First-principles data

BEEF-vdW on rev-vdW-DF2 geometries predicts that an ordered monolayer of the amine C4H11N (R-NH2 → RNH2*, R = butyl) on bare Ta(110) (4.35 molecules per nm², 1 per cell) (remark: this kind of calculation missed its lab check; such changes were mostly too negative) has a change in work function on coating of -2.75 eV.

rev-vdW-DF2 predicts that an ordered monolayer of the carboxylic acid C12H25NO2 (R-COOH → RCOO* + H*, R = 11-aminoundecyl, H* on a surface anion) on clean anatase TiO₂(101) surface (areal density 5.17 nm⁻², 2-molecule supercell) (remark: this kind of calculation missed its lab check; such changes were mostly too negative) has a change in work function on coating (the step in the vacuum level, with no band bending) of -0.45 eV.

r2SCAN+rVV10 on rev-vdW-DF2 geometries gives an ordered monolayer of the phosphonic acid C6H6F9O3P (R-PO(OH)2 → RPO3H* + H*, R = 1H,1H,2H,2H-perfluorohexyl, H* on a surface anion) on bare (1̄11) surface of the monoclinic polymorph of ZrO₂ (areal density 2.25 nm⁻², 1-molecule supercell) (remark: this kind of calculation missed its lab check; such changes were mostly too negative; protons moved, so the layer isn't quite the equation's product) a change in work function on coating (the step in the vacuum level, with no band bending) of 0.25 eV.

BEEF-vdW on rev-vdW-DF2 geometries gives an ordered monolayer of the phosphonic acid C6H6F9O3P (R-PO(OH)2 → RPO3H* + H*, R = 1H,1H,2H,2H-perfluorohexyl, H* on a surface anion) on bare wurtzite ZnO(10-10) (1.99 molecules per nm², 1 per cell) (remark: this kind of calculation missed its lab check; such changes were mostly too negative) a change in work function on coating (the step in the vacuum level, with no band bending) of -0.11 eV.

optB88-vdW on rev-vdW-DF2 geometries gives an ordered monolayer of the carboxylic acid C5H10O2 (R-COOH → RCOO* + ½ H2, R = butyl) on clean Ir(111) (areal density 3.93 nm⁻², 1-molecule supercell) (remark: this kind of calculation missed its lab check; such changes were mostly too negative; noisy by about 0.05 eV) a change in work function on coating of -1.99 eV.